First-principles data

AM05 gives PdTa₂ [I4/mmm, #139] a lowest optical phonon at the zone centre (negative if imaginary) of 97.34 cm⁻¹. PBEsol gives SrSnSeO6 [P312] an elastic constant C33 of 113.9 GPa, an elastic constant C44 of 40.77 GPa, a Poisson's ratio (Hill average) of 0.296, a longitudinal speed of sound in a polycrystal of 5.664 km/s, a transverse speed of sound in a polycrystal of 3.048 km/s and an elastic Debye temperature of 423.9 K. PBEsol gives Y₃SiC [Pm3̄m, #221] a lowest optical phonon at the zone centre (negative if imaginary) of 128.2 cm⁻¹. HSE06 gives PbIn₂CdO₆ [R3, #146] a volume of 13.2 Å³/atom. r2SCAN predicts that AlBN2 [Pmn21] (at 12 GPa) has a computed band gap of 4.87 eV. HSE06 gives Mn₂SrSb₂ [P3̄m1, #164] (remark: not the ground state; doubtful: it relaxed to a cell whose proportions differ from the given one's by over 8%) a magnetic moment of 2.00 μB/atom. PBEsol gives RhPdSc₂ [P4/mmm, #123] an elastic Debye temperature of 322.0 K. PBEsol predicts that InBaSi₂Ge [Imm2, #44] has a lowest optical phonon at the zone centre (negative if imaginary) of 57.29 cm⁻¹.